Computed values

Within BEEF-vdW, a neutral germanium-on-niobium antisite in tetragonal ScGeNbO6 (space group P42nm) (36-atom supercell) (remark: doubtful: the moment doesn't fit the electron count, so bands are partly filled on this k-mesh) is found to have a total spin moment ms of the cell of 0.772 μ_B and a largest single-site spin moment (m_max) of 0.117 μ_B.